Computed values

| formula | functional | remark | excess energy of B on a substitutional site over the most favorable B configuration there [eV] | energy of B in the interstitial position above its ground-state configuration there [eV] |
|---|---|---|---|---|
| diffusion of B along the fcc Rh Σ5 (310)[001] symmetric tilt GB | PBEsol | the same calculation in r2SCAN missed its lab check | 1.44 | 0.00 |